First-principles data

r2SCAN gives La4Co2SiGe3 (Cm) a mean distance from Ge to its 2 nearest neighbours of 2.528 Å and a mean distance from Si to its 2 nearest neighbours of 2.364 Å.
r²SCANh predicts that SnAg2BeTe2S2 (C2, no. 5) (remark: doubtful: it includes the strain energy of another functional's geometry) has an energy of mixing from BeAg2SnS4 and BeAg2SnTe4 in the I-4 structure of 32.61 meV/atom.
evGW0@r²SCAN gives lithium-site sodium (Na_Li) (site 2 of 2) in GaLi3Cs2O4 (Ibam, no. 72) (sublattice concentration 1/12) a calculated widest gap near the Fermi level of 6.322 eV and a calculated gap between filled and empty levels of 6.322 eV.
r2SCAN predicts that a neutral interstitial lithium atom (Li_i) in FeRbCs2F6 (Fm-3m, no. 225) (30-atom host supercell) has a largest shift of a host atom of 0.992 Å.
PBEsol predicts that CaBiS2Cl (C2/m) has a formation energy of -1.36 eV/atom.
vdW-DF2 predicts that a neutral tantalum antisite on the vanadium site (Ta_V) (site 2 of 2) in V2WTaS8 (Pmm2, no. 25) (24-atom host supercell) has a density of states within about 0.4 eV of the Fermi level of 0.448 states/eV per atom, a spin polarisation near the Fermi level of -7.58 %, a net spin moment of the cell of 3.322 μB and a largest spin moment on one atom of 1.140 μB.
r2SCAN gives CuCo5 (P-6m2, no. 187) a density of states within about 0.2 eV of the Fermi level of 0.796 states/eV per atom, a spin polarisation near the Fermi level of -66.75 % and a largest spin moment on one atom of 1.909 μB.
LDA gives CrW3(110) (Fm-3m, no. 225) (t_film = 6.5 Å) (remark: doubtful: it includes the strain energy of another functional's geometry) a surface energy of 3.67 J/m2.
HSE06 predicts that Co substituting for In in In6Ga2PtO8 (Fm-3m) (1 in 12) has a calculated widest gap near the Fermi level of 0.438 eV, a calculated gap between filled and empty levels of 0.438 eV, a net spin moment of the cell of 4 μB and a largest spin moment on one atom of 2.835 μB.
r²SCAN+SOC predicts that a neutral platinum antisite on the palladium site (Pt_Pd) (site 3 of 4) in Pd9PtNb2 (P4/mmm, no. 123) (24-atom host supercell) has a density of states within about 0.4 eV of the Fermi level of 0.497 states/eV per atom.
HSE06 predicts that magnesium-site tin (Sn_Mg) in lithium niobate-type magnesium titanium trioxide (sublattice concentration 1/8) (remark: doubtful: it includes the strain energy of another functional's geometry) has a substitution energy of 5.59 eV.
DD-r²SCANH gives CaMgTe2Mo2O12 (P-4, no. 81) a median energy of the optical transitions of 9.171 eV.